First-principles data

Compound  Symmetry  System  Method  Formation energy E_f [eV]
Cd3Se2Te  I-4m2  neutral Te_i center, 30-atom supercell, referenced to the pure elements  HSE06  1.8